Computed values

Zn3Fe4Mo6O24 (P-1) | r²SCAN | Curie transition temperature: 59 K | mean-field transition temperature TMF: 243 K | Weiss constant θ: -18 K | bandwidth of the spin-wave dispersion: 191 meV | magnon stiffness constant D: 25 meV Å² | exchange stiffness A: 0.28 pJ/m